Computed values

| Crystal | Symmetry | System | Method | Remark | Result | measured |
|---|---|---|---|---|---|---|
| six-layer hexagonal BaRuO3 | - | Fe-for-Ru substitution (Fe_Ru) (site 2 of 2), sublattice concentration 1/6 | r2SCAN+rVV10 | - | density of states within about 0.4 eV of the Fermi level 0.311 states/eV per atom; spin polarisation near the Fermi level -18.72 %; net spin moment of the cell 8.006 μB; largest spin moment on one atom 3.778 μB | - |
| Y2Mo2O7 | Fd-3m | In substituting for Mo, 1 in 8 | HSE06 | - | net spin moment of the cell 13 μB; largest spin moment on one atom 1.350 μB | - |
| Mg3ZrPt2 | Pmc21 | - | r2SCAN | - | density of states within about 0.4 eV of the Fermi level 0.478 states/eV per atom | - |
| Hf3S2SeTe3 | #157 | - | HSE06+D3(BJ) | - | calculated band gap 0.3 eV | - |
| Cs2BaSn2Te4 | C2/m | neutral H interstitial, 27-atom cell, from the pure elements | HSE06 | doubtful: it includes the strain energy of another functional's geometry | defect formation energy 1.2 eV | - |
| Sc3Ru2PdIn3 | P-62m | (10-10) surface, 13.2 Å film | HSE06 | - | density of states within about 0.2 eV of the Fermi level 0.588 states/eV per atom | - |
| BaAgBi | P4/nmm | (100) surface, 10.0 Å film | LDA | - | electron affinity 3.0 eV | - |
| VSn2 | #180 | - | PBEsol | - | elastic constant C13 60.02 GPa; elastic constant C33 226.3 GPa; elastic constant C44 60.75 GPa; largest spin moment on one atom 0.479 μB; Poisson's ratio (Hill average) 0.253; longitudinal speed of sound in a polycrystal 4.787 km/s | - |
| CuAlTe2 | #122 | Mo-for-Cu substitution (Mo_Cu), sublattice concentration 1/8 | r2SCAN | doubtful: a missing or small moment may come from starting with too little spin, or none | net spin moment of the cell 1.002 μB; largest spin moment on one atom 0.664 μB | - |
| Nb2V2B3 | #12 | - | r2SCAN | - | bulk modulus 191 GPa | - |
| YbTl3 | #221 | - | HSE06 | 4f levels left out | calculated band gap 0.0 eV | - |
| CaSn2Te3 | P-3m1 | (11-20) surface, 4.5 Å film | LDA | - | electron affinity 3.5 eV | - |
| La2Pd2In | #127 | neutral La vacancy defect (Vac_La), relative to the pure elements, supercell of 30 atoms | r2SCAN | - | defect formation energy 3.5 eV | - |
| HgCoC4N4S4 | #82 | B-for-C substitution (B_C), 25% B substitution | PBEsol | - | net spin moment of the cell 4 μB; largest spin moment on one atom 2.452 μB | - |
| Ta2W2S7Se | #8 | ultrathin sheet, layer count 2 | LDA | doubtful | electron affinity 5.9 eV | - |
| Ga2PSb | #156 | (11-20) surface plane, film thickness 8.1 Å | r2SCAN | - | surface energy 0.4 J/m2 | - |
| IrBi2 | #12 | (001) surface plane, film thickness 17.5 Å | HSE06 | - | calculated band gap 0.0 eV | bulk IrBi2 (monoclinic, P21/c): band gap 0 eV (a metal, no gap) |
| Y2TaPt4Ge3 | #21 | - | PBEsol | - | density of states within about 0.4 eV of the Fermi level 0.573 states/eV per atom | - |
| D03 Mg3Tb | - | (110) surface plane, film thickness 5.1 Å | PBEsol+SOC | - | work function 3.4 eV | - |
| MoSCl3 | #2 | Se-for-Cl substitution (Se_Cl) (site 2 of 3), sublattice concentration 1/24 | rVV10 | - | net spin moment of the cell 7 μB; largest spin moment on one atom 0.745 μB | - |
| Ag2In3Bi | #42 | (110) surface plane, film thickness 7.4 Å | HSE06 | - | calculated band gap 0.0 eV | - |
| Y3Sc4N7 | #166 | neutral Y vacancy defect (Vac_Y) (site 2 of 2), 42 atoms per supercell | r2SCAN | doubtful: the moment doesn't fit the electron count, so bands are partly filled on this k-mesh | net spin moment of the cell 2.176 μB; largest spin moment on one atom 0.295 μB | - |
| herzenbergite (SnS) | - | Re at the Sn position, sublattice concentration 1/16 | PBEsol | - | substitution energy 3.3 eV | - |
| PtBiSb | P213 | (001) surface, 9.9 Å film | HSE06 | doubtful: it includes the strain energy of another functional's geometry | surface energy 0.7 J/m2 | - |
| YPt2Ge | #62 | Al-for-Ge substitution (Al_Ge), sublattice concentration 1/8 | r2SCAN+SOC | doubtful: it includes the strain energy of another functional's geometry | substitution energy -0.7 eV | - |
| GdCoB2 | #9 | - | PBEsol | - | mean distance from B to its nearest neighbour 1.675 Å | - |
| Ag8In | #139 | (100) surface plane, film thickness 17.3 Å | HSE06 | doubtful: it includes the strain energy of another functional's geometry | surface energy 0.9 J/m2 | - |
| IrPTe | #198 | (001) surface plane, film thickness 6.0 Å | HISS | doubtful: it includes the strain energy of another functional's geometry | surface energy 1.3 J/m2 | - |
| Cd6S5Se | #1 | Te-for-S substitution (Te_S) (site 5 of 5), sublattice concentration 1/10 | r2SCAN | - | calculated widest gap near the Fermi level 1.334 eV; calculated gap between filled and empty levels 1.334 eV | - |
| La2Rh4Ge3Si | P-4m2 | Ag substituting for Rh (site 1 of 3), 1 in 16 | r2SCAN | - | density of states within about 0.4 eV of the Fermi level 0.600 states/eV per atom | - |
| Cu3Al | #59 | Ni-for-Cu substitution (Ni_Cu) (site 2 of 2), sublattice concentration 1/24 | PBEsol | - | substitution energy -0.4 eV | - |
| K2PdS2 | #36 | - | LDA | - | calculated smallest direct gap 1.410 eV | - |